| Crystal | Space group | System | Theory | Remark | Result |
|---|---|---|---|---|---|
| tetragonal PtBi2 (platinum dibismuthide) | I4/mmm, tetragonal | (100) slab, 8.5 Å film | DFT-PBE | - | density of states within about 0.2 eV of the Fermi energy 0.466 states/eV per atom |
| hexagonal close-packed nickel | - | (0001) slab, 10.2 Å film | DFT-PBE | - | ⟨d_NN⟩ 2.471 Å; film thickness t from the outermost nuclear positions 8.115 Å; minimum interatomic distance 2.468 Å |
| rhombohedral CrNbC2 | R-3m, rhombohedral | O_i[0] defect, 28-atom cell, from the pure elements | DFT-PBE | - | defect formation energy 3.00 eV |
| orthorhombic YAl2N3 | Pmmm, orthorhombic | - | DFT-PBE | - | crystallographic density D_x 4.696 g/cm3; ⟨d_NN⟩ 2.155 Å; a 3.090 Å; cell parameter along the b axis 4.521 Å; lattice constant c 9.359 Å; mean interatomic distance between aluminum and its 6 nearest neighbouring atoms 2.190 Å |
| tetragonal SrPd2As2 | I4/mmm, tetragonal | Ge_As defect, 1 in 10 | DFT (r2SCAN) | - | density of states within about 0.4 eV of the Fermi energy 0.429 states/eV per atom |
| monoclinic In4GaAs2Sb3 | Cm, monoclinic | Pb_In defect (site 3 of 4), 1 in 12 | DFT (LDA) | doubtful: it includes the strain energy of another functional's geometry | substitution energy E_sub 0.81 eV |
| monoclinic LaYNb2O8 | P2, monoclinic | - | SCAN | - | direction-averaged hole mass m_h (harmonic mean) 1.982 m0 |
| marcasite-type osmium diphosphide | Pnnm, orthorhombic | Os_P[0] defect, 24-atom cell | DFT-PBE | - | M_tot per cell 0.999 μB; highest spin moment of any atom 0.580 μB |